Computed values

ZnMg<sub>2</sub>O<sub>3</sub> (space group P-3m1), element: H by HSE06 => average binding energy per H atom in the voids -0.11 eV, volume expansion upon H insertion 38.7 %, computed bandgap of the H-filled structure 4.09 eV
Pt<sub>4</sub>Sr<sub>2</sub>As<sub>2</sub>P (space group I-4m2), element: H by r2SCAN => average binding energy per H atom in the voids -0.22 eV, volume expansion upon H insertion 7.3 %, hydrogen atoms accommodated per host formula unit 4
AgHf (space group P4/nmm), element: H by r2SCAN => average binding energy per H atom in the voids 0.48 eV, volume expansion upon H insertion 5.6 %, hydrogen atoms accommodated per host formula unit 1
spinel LiTi2O4 (space group Fd-3m), element: H by r2SCAN => average binding energy per H atom in the voids -0.40 eV, volume expansion upon H insertion 69.7 %
Mo<sub>2</sub>SbS<sub>2</sub> (space group P2<sub>1</sub>/m), element: H by r2SCAN => average binding energy per H atom in the voids -0.39 eV, volume expansion upon H insertion 12.4 %, hydrogen atoms accommodated per host formula unit 1